First-principles data

Compound	Symmetry	Theory	Result
LiIrS2	P-3m1, no. 164	r²SCANh	volume 16 Å³ per atom
AlHTe	I2_12_12_1, no. 24	r²SCAN+rVV10	density 3.55 g/cm³; energy above competing phases 148 meV/atom; cohesive energy 3.04 eV/atom
Fe5Pt2	C2/m, no. 12	DFT (r2SCAN)	largest atomic moment 3.06 μB; magnetisation 2.00 T; size of the spin polarisation at Fermi level 63 %; lead of parallel spins over the best other order 99 meV per magnetic atom
RbKAgBi	Ama2, no. 40	r²SCAN+rVV10	density 4.99 g/cm³; energy above competing phases 5 meV/atom; cohesive energy 2.25 eV/atom
Ti2NbMo	Pmmm, no. 47	DFT (r2SCAN)	shear modulus 26 GPa; Young's modulus 73 GPa
SrZrN2	P-6m2, no. 187	DFT (r2SCAN)	density 5.96 g/cm³; cohesive energy 5.59 eV/atom
HfSi2N4	P2_1/c, no. 14	DFT (r2SCAN)	calculated least direct gap 3.37 eV
NbCuSiSb	P2, no. 3	r²SCAN+rVV10	energy of formation -0.3 eV per atom